DFT results

| crystal | space group | theory | remark | formation energy per atom [eV/atom] |
|---|---|---|---|---|
| Sn4Ge4SeTe7 | Cm | DFT-PBEsol | - | -0.2 |
| As2SeTe2 | R3m | MS2 | doubtful: it includes the strain energy of another functional's geometry | 0.0 |